## HfSSe, two-dimensional (2D) nanosheet, bilayer, 0° twist, S atop Se
DFT-PBEsol results
calculated E_g: 0.4 eV